CsPt2Ge2 (001) surface in I4/mmm | r²SCAN | γ_surf: 0.31 J/m²
BiGaO4 in P2/c | HSE06 | computed smallest direct band-gap energy Eg,dir: 1.18 eV
HgInPSe in R3m | the study of doping limits (r2SCAN+rVV10, against HSE06's band edges) | p-type doping limit above the VBM: 0.95 eV
Ca8In2O11 in P-1 | r²SCAN | computed energy gap: 3.79 eV
Nd7ThRu8O24 in Pm, (10-2) surface | r²SCAN | γ_surf: 1.50 J/m²
MgAs2 in I4122 | HSE06 with spin-orbit coupling where it matters, at 300 K | valence-band DOS effective mass md* from HSE06: 0.42 m_0
RbYO2 in P6_3/mmc | HSE06 | computed smallest direct band-gap energy Eg,dir: 5.57 eV
LiSiO(OH)3 in Pc | r2SCAN+D4 | average volume per atom: 8.6 A^3/atom
Pa3AsN4 in P4/mmm | r²SCAN | magnetization M: 0.00 Bohr magnetons per atom
HgNb2S4 in R-3m | r2SCAN+rVV10 | ρ: 5.98 g/cm^3 | E_coh per atom: 4.85 eV atom⁻¹ | density of states at the Fermi energy: 0.652 per eV per atom
Rb8Zn11GeS16 in C2, Li on Zn's site | derived from HSE06, and from the study of a defect (r2SCAN, against HSE06's band edges, with one trapped carrier's self-interaction removed) | depth of the dopant acceptor level from the nearest band edge: 1.26 eV
Al2SnO5 in Cmcm | r²SCAN | E_form: -2.67 eV atom⁻¹
Ge3I4Br2 in C2/m, tellurium dopant on an iodine site | r2SCAN+rVV10, against HSE06's band edges | distance of the deepest charge transition level from the closer band edge: 0.49 eV | donor depth below Ec: 2.35 eV | dopant acceptor ionization energy EA − EV: 0.49 eV
FeCoB2 in Pmc21 | r²SCAN (remark: the magnetic order is undecided) | magnetization M: 0.00 Bohr magnetons per atom
Tm2V2O7 in P2_1 | r2SCAN+U | bulk modulus B0: 182 GPa
B4As4S7 in P-1 | r2SCAN+D4 | average volume per atom: 20.2 A^3/atom